Simulation summary

DFT-PBEsol run on ordered In0.5Ga0.5Se, Si substituting for Ga in a sheet, 1 out of 9 finished: cell length a = 3.883 Å, thickness between the outermost atoms = 5.127 Å, mean distance between the dopant and its 4 nearest neighbours = 2.435 Å, ΔA_atom/A_atom = 0.941 %
HSE06@PBE run on MgSiO3 in C2/m, (100) surface, 20.8 Å film finished: calculated minimum vertical band gap = 4.971 eV [experimental value: bulk MgSiO3 (enstatite, Pbca): band gap = 8.8 eV (300 K, normal-incidence specular reflectance)]
r2SCAN+SOC run on MgGeSi2N4 in I-4 (remark: doubtful: the cell and its end members may not have kept one structure) finished: enthalpy of mixing ΔH_mix from the I-42d end members MgSiN2 and GeSiN2 = 41.70 meV atom⁻¹
DFT (LDA) run on (110)-oriented B11 TiAg surface, film thickness 6.1 Å finished: E_surf = 2.0 J/m2
DFT-PBE run on ordered In0.25Ga0.75Se0.5S0.5 in P3m1, neutral Se vacancy (site 2 of 2), vs. pure elements, 32 atoms/cell (remark: doubtful: it includes the strain energy of another functional's geometry) finished: ΔEf = 2.5 eV
HSEsol run on (11-20)-oriented PbSnSeTe surface in R3m, film thickness 4.4 Å finished: ionization potential (IP) = 5.0 eV
PET-OMat-S (machine-learned potential) run on (11-20)-oriented ordered Ga0.4Al0.6P0.8As0.2 surface in R3m, film thickness 5.9 Å finished: E_surf = 0.8 J/m2
MACE-MPA-0 (machine-learned potential) run on LuSi2 in P6/mmm, neutral Lu vacancy, supercell of 36 atoms, under silicon-rich conditions finished: ΔEf = 1.4 eV
DFT-PBEsol run on (100)-oriented CdZn2S2Se surface in Imm2, film thickness 3.9 Å finished: ⟨dNN⟩ = 2.297 Å, vertical distance between the film's topmost and bottommost nuclei = 3.968 Å, closest atom–atom distance = 2.234 Å
DFT-PBE run on (111)-oriented Sr2FeH6 surface in Fm-3m, film thickness 8.6 Å (remark: doubtful) finished: vertical distance between the film's topmost and bottommost nuclei = 6.285 Å, closest atom–atom distance = 1.624 Å
HSEsol run on Al3InAsSb3 in R3m, (11-20) surface, 8.7 Å film finished: calculated minimum vertical band gap = 0.995 eV
WC run on MnNiF4 in Cmmm finished: maximum site-projected spin moment = 4.497 μ_B
PBE+D3(BJ) run on SnPtS2Se2 in Pm finished: calculated largest energy gap near the Fermi level = 0.329 eV, calculated energy gap between occupied and unoccupied states = 0.329 eV
DFT-PBEsol run on (110)-oriented VNiSi surface in F-43m, film thickness 7.7 Å finished: maximum site-projected spin moment = 0.000 μ_B
RPBE run on (11-20)-oriented HfMoC surface in P3m1, film thickness 4.7 Å (remark: doubtful: it includes the strain energy of another functional's geometry) finished: E_surf = 2.5 J/m2
r2SCAN+D3(BJ) run on InSbSe3 in R3m, two-dimensional structure, 1L finished: cleavage energy = 0.3 J/m2
DFT (LDA) run on AlCu in P4/mmm finished: density of states N(E) averaged over approximately EF ± 0.4 eV = 0.303 states/eV per atom
DFT-r2SCAN run on CsTaTe3 in P63/mmc, (10-10) surface, 6.9 Å film (remark: doubtful: it includes the strain energy of another functional's geometry) finished: E_surf = 0.1 J/m2
optB88-vdW run on FeCo2, slab cut parallel to the (001) plane, approximately 8 Å in thickness, {0001}-oriented with respect to the parent hexagonal axes finished: calculated band-gap energy = 0.0 eV
DFT (LDA) run on (001)-oriented MnP-type PtGe surface in Pnma, film thickness 9.3 Å (remark: doubtful: it includes the strain energy of another functional's geometry) finished: E_surf = 1.6 J/m2
DFT-r2SCAN run on perovskite MgGeO3 in Pnma, (001) surface, 9.9 Å film finished: E_vac − E_CBM = 4.6 eV
rev-vdW-DF2 run on WGeSi in I4mm finished: mean atomic volume = 15 Å³ per atom
DFT-PBEsol run on SnSi2Ge3 in P3m1 finished: E_f = 0.1 eV per atom
PBE+D3(BJ) run on SnSSe in P2/m, two-dimensional structure, 1L finished: harmonic mean of the directional hole effective masses = 0.401 m₀
WC run on TaNbCS2, two-dimensional structure (remark: doubtful: it includes the strain energy of another functional's geometry) finished: mixing energy relative to isostructural Nb2CS2 and Ta2CS2 sheets = -2.244 meV atom⁻¹
DFT (LDA) run on InAl5N6 in P31m, Sn substituting for Al (site 1 of 2), 1 out of 15 (remark: doubtful: it includes the strain energy of another functional's geometry) finished: substitutional energy = 4.9 eV
r2SCAN+rVV10 run on TiMoS4 in P-6m2, neutral Mo-on-S antisite defect (next to 3 Mo), 24 atoms/cell finished: density of states N(E) averaged over approximately EF ± 0.4 eV = 0.443 states/eV per atom
DFT-r2SCAN run on (100)-oriented CoPdGe surface in P4/nmm, film thickness 7.1 Å (remark: doubtful: it includes the strain energy of another functional's geometry) finished: E_surf = 1.5 J/m2
DFT-PBEsol run on Ca3SnSe4 in Pmmm, neutral Sn-on-Se antisite defect (site 3 of 3), vs. pure elements, 32 atoms/cell finished: ΔEf = 3.8 eV
WC run on SnPb3 in P3m1 finished: E_f = 0.3 eV per atom
HSE06@PBE run on HfSiO4 in Pmn2_1 finished: calculated band-gap energy = 4.9 eV [experimental value: HfSiO4 (amorphous): band gap = 6.0 eV]
DFT-PBEsol run on (010)-oriented Ge2SiC surface in Cm, film thickness 7.9 Å (remark: doubtful) finished: density of states N(E) averaged over approximately EF ± 0.2 eV = 0.248 states/eV per atom